Computed values

Calculations on a (11-20) film of ZrTa2WC4 (about 8 Å thick, with V for the outermost Ta) with PBEsol+DMFT yield a largest long-lived d-shell local moment in the paramagnetic state of 0.413 μB, a maximum equal-time d-shell moment of 1.836 μB and a mass enhancement factor of 1.142.